According to HSE06 hybrid DFT, Ag on Ga's site in GaAl7N8 [Cm] (an ordered alloy) (remark: less sure for a partly filled d or f shell; the host's gap may be too narrow) has an E(+/0) - E_VBM of 0.94 eV, an E_CBM - E(+/0) of 4.29 eV, an E(0/−) - E_VBM of 1.73 eV, an E_CBM - E(0/−) of 3.50 eV, an E(−/2−) - E_VBM of 2.46 eV and an E_CBM - E(−/2−) of 2.76 eV.
At the r²SCAN+rVV10 level, an O atom (bonded to Mo) of intact adsorbed MoO2Cl2 on bare Si0.5Ge0.5(100), with buckled dimers (p(2×2)) (coverage 0.82 per nm²) (remark: one random arrangement of the alloy; at best metastable, as a reacted form is lower) shows an interatomic distance between bonded O and Mo atoms of 1.66 Å and a z coordinate relative to the highest non-hydrogen atom of the slab without adsorbate of 2.6 Å.
At the r²SCAN on HSE06 geometries level, iron incorporated on the lanthanum sublattice in A-type La₂O₃ (charge +1, spin 3, about Cs symmetry, nucleus: La with 7 O at 2.33 to 2.71 Å, 3.38 Å from the atom with the most spin) (remark: hardly checked against measurements for such a metal; the isotropic part lacks core polarization) shows an isotropic part of the ¹³⁹La hyperfine tensor of 5.24 MHz and a b(¹³⁹La) (A∥ = a_iso + 2b) of 0.65 MHz.
According to transition-state theory on r²SCAN+rVV10, Zr adatom at a close-packed Pt(100) step (remark: this method missed its lab check on barriers; the adatom is metastable, as it's lower once it enters or rearranges the surface; the program warned about an electronic state) has a Γ_hop per path for step descent at 25 °C of 6e-18 s⁻¹, a Γ_hop per path for step descent at 100 °C of 5.5e-12 s⁻¹, a Γ_hop per path for step descent at 250 °C of 3.4e-05 s⁻¹ and a Γ_hop per path for step descent at 400 °C of 0.20 s⁻¹.
At the BEEF-vdW on rev-vdW-DF2 geometries level, an ordered monolayer of the sulfonic acid C6H6O3S (R-SO3H → RSO3* + H*, R = phenyl, H* on a surface anion) on clean alpha-Al₂O₃ (1-102) (2.74 molecules per nm², 2 per cell) (remark: this kind of calculation missed its lab check; such changes were mostly too negative) shows a coating-induced vacuum level shift without band bending of -0.74 eV.
According to HSE06 hybrid DFT, As on Si's site next to Cl on C's site in 4H-SiC [P63mc] (on the hexagonal site of C and the hexagonal site of Si, net spin 0 μB at charge 0 and 1 μB at charge -1) (remark: depends on the cell's size; such values missed their lab check) has a 0 K emission peak width (FWHM) for capture of a VBM hole by the -1 charge state of 0.42 eV.
According to RPBE at r²SCAN's lattice, the complex formed by boron incorporated on the gallium sublattice and cadmium incorporated on the gallium sublattice in wurtzite GaN [P6₃mc] (charge -1, C1 symmetry, local vibrational mode: the 2nd highest of 7) (remark: may lie within the host's longitudinal optical band) has a harmonic wavenumber of 756 1/cm.
At the RPBE//rev-vdW-DF2 level, the reaction Ru(acac)2(CO)2* → Ru(CH3C(O)CHC(CH2)O)(acac)(CO)2* + H* on Ru(0001) precovered with 5.0 CH3 per nm² (1.59 nm² cell, acac: acetylacetonate) (remark: the reactant is unbound in this method, so this means little) shows a forward activation barrier from the adsorbed reactant of 0.30 eV.
According to B2GP-PLYP-D3(BJ)//ωB97X-D3(BJ), the gas-phase dissociation CrO2(OH)(OtBu) → CrO2(OtBu) + OH (remark: not checked against measurements; the double hybrid and the other functionals disagree; spin-contaminated) has a bond strength (BDE, 0 K) of 6.10 eV.
At the rev-vdW-DF2 level, the surface reaction CH₃CH₂OH_ads → CH₃CHOH_ads + H_ads on Ir(111) with 2.9 × 10¹⁴ cm⁻² of preadsorbed CH₂CHCH₂ (1.03 nm² cell) (remark: this method missed its lab check on clean surfaces' barriers; any barrier to entering the layer is left out) shows a transition-state energy relative to the gas-phase reactant of 0.27 eV.
According to r²SCAN+rVV10, centrosymmetric orthorhombic (Pbcn) HfO₂ with Mg dopants on 6.25% and W dopants on 6.25% of the metal sites (stress-free, one quasi-random Hf28Mg2W2O64 cell) has an ECN of Mg of 5.9, an average bond length of Mg of 2.102 Å, an ECN of Hf of 5.7, an average bond length of Hf of 2.074 Å, an ECN of W of 5.6 and an average bond length of W of 1.910 Å.
According to RPBE//rev-vdW-DF2, the reaction H₂O* + O* → 2 OH* on Rh(211) precovered with 7.5 O per nm² (1.07 nm² cell) (remark: the layer rearranges into a higher form than its reference, and a lower one may exist) has an activation energy relative to the separately adsorbed reactants of 0.31 eV, an E_a,rev (from separately adsorbed products) of 0.92 eV and an E_TS(covered) − E_TS(clean), both relative to the gas phase of 1.24 eV.